Calculations on the Zn_i defect in GaSb (neutral charge state, defect density 1×10²⁰ cm⁻³) with r2SCAN + T-matrix and Boltzmann transport (remark: this method missed its lab check) yield a lattice thermal conductivity at 300 K (free paths limited by boundaries to 20 nm) of 3.45 W/(m K), a lattice thermal conductivity at 300 K (free paths limited by boundaries to 100 nm) of 6.49 W/(m K) and a lattice thermal conductivity at 300 K (free paths limited by boundaries to 1000 nm) of 11.1 W/(m K).
Calculations on a Si vacancy with added 2 H near the interface of SiO2 on the polar faces of 4H-SiC (4H-SiC(0001) Si-face/SiO2, interface no. 1, 0.7 Å on the semiconductor side) with HISS (remark: one site in one model; a broken-symmetry spin state; the same calculation in HSE06 missed its lab check) yield a transition level above valence band of 4H-SiC (0/-1) of 1.70 eV.
With r2SCAN on rescaled PBEsol geometries, we obtain for a free-standing 0.48 nm diameter [100] nanowire of Ni in Fm-3m (6 atoms per repeat) (remark: not checked against measurements) an excess energy over the bulk crystal (0 K) of 1.522 eV/atom and an excess energy per nominal surface area (0 K) of 2.79 J/m².
Calculations on P21/c HfO2 with 6.25% of the cations replaced by Y and 6.25% by P (0 GPa, Hf28Y2P2O64 quasirandom supercell, single configuration) with DFT (r2SCAN) (remark: not checked against measurements) yield a calculated band gap (counting any defect levels) of 4.44 eV.
Calculations on H_i near the SiO2/Si-strained Si0.5Ge0.5(001) interface (within amorphous SiO2, 0.6 Å off interface 1, attached to 2 Si in charge state q = +1, to 1 Si in charge state q = -1) with HISS (remark: one site in one model; a metastable level in HSE06; its rebonding leaves an atom further out short of a bond; the same calculation in HSE06 missed its lab check) yield a transition level above valence band of Si0.5Ge0.5 (+1/0) of 0.43 eV and a transition level above valence band of Si0.5Ge0.5 (0/-1) of 0.36 eV.
With DFT-PBEsol, we obtain for the band of the C-C stretch of CH3 bonded to C (one mode per cell) at the reacting site after the step O-SiMe3* + ZnEt2 → O-ZnEt* + SiMe3Et (earlier: SiMe3(NMe2) binds at O-H and loses NMe2 as HNMe2) on hydroxylated α-Al2O3(0001), with 15.3 bridging OH per nm² (1.4 nm² cell) (remark: such values missed their lab check in r2SCAN+rVV10; another conformer than in r2SCAN+rVV10; the product may have lower forms) a harmonic wavenumber of 1011 cm-1.
With r2SCAN on r2SCAN+rVV10 geometries, we obtain for a Ru atom (bonded to 8 C, and to Cu of the surface) of intact adsorbed RuCpEt(CO)2 on uncovered (111) face of copper (coverage 1.14 × 10¹⁴ cm⁻²) a Bader charge of Ru (ground state) of 0.65 e, a Bader charge of Ru (with the core hole, counting its charge) of 0.30 e and an adsorbate's gain of Bader electrons with the core hole (which overstates the charge transfer) of 1.00.
Calculations on the reaction Mo((CH3)3CN)2Cl2* → Mo((CH3)3CN)Cl2* + (CH3)3CN* on Mo(110) precovered with 6.8 Cl per nm² (1.75 nm² cell) with optB88-vdW//rev-vdW-DF2 (remark: the same calculation in rev-vdW-DF2 missed its lab check on clean surfaces' barriers; a ligand has nearly left the adsorbed molecule) yield an activation barrier from the adsorbed reactant of 0.74 eV.
Calculations on polar orthorhombic (Pca21) HfO2 with Ho on 12.5% of the cation sites and compensating vacancies on 3.12% of the O sites (0 GPa, Hf28Ho4O62 quasirandom supercell, single configuration) with r2SCAN+rVV10 yield a mean Bader charge of Ho of 2.21 e, a mean Bader charge of Hf of 2.72 e and a mean Bader charge of O of -1.37 e.
Calculations on gaseous Mo(NtBu) (name: (tert-butylimido)molybdenum) with binary-encounter-Bethe (BEB) theory on G0W0 levels//ωB97X-D3(BJ) (remark: not checked against measurements; a ground state's spin is unsure) yield a total electron-impact ionization cross section at 8 eV of 1.01 Å², a total electron-impact ionization cross section at 10 eV of 2.28 Å², a total electron-impact ionization cross section at 12 eV of 3.65 Å², a total electron-impact ionization cross section at 15 eV of 6.13 Å², a total electron-impact ionization cross section at 20 eV of 10.6 Å² and a total electron-impact ionization cross section at 30 eV of 16.4 Å².
With G0W0@ωB97X-D3(BJ)//ωB97X-D3(BJ), we obtain for gaseous InEt2Cl (name: chlorodiethylindium) (remark: not checked against measurements) a binding energy of occupied level 2 (counted from the highest, with levels of like energy grouped) of 10.4 eV, a binding energy of occupied level 3 (counted from the highest, with levels of like energy grouped) of 10.8 eV, a binding energy of occupied level 4 (counted from the highest, with levels of like energy grouped) of 12.6 eV, a binding energy of occupied level 5 (counted from the highest, with levels of like energy grouped) of 12.9 eV, a binding energy of occupied level 6 (counted from the highest, with levels of like energy grouped) of 13.2 eV and a binding energy of occupied level 7 (counted from the highest, with levels of like energy grouped) of 14.8 eV.
Calculations on the recoil ejection of Br from the surface of hydroxylated monoclinic HfO2(001), with 7.6 bridging OH per nm², then modified (OH replaced by Br: 3.8 per nm²) (outward normal impulse on the bromine atom, bound to the surface via 2 hafnium neighbors and recessed 0.87 Å from the highest atom, 1.06 nm² simulation cell at 0 K) with r2SCAN molecular dynamics (remark: not checked against measurements; the fragment may still share charge with the slab where its flight was stopped) yield an outward kinetic energy left to the Br once it has escaped (estimated after a recoil of 6.37 eV) of 0.30 eV.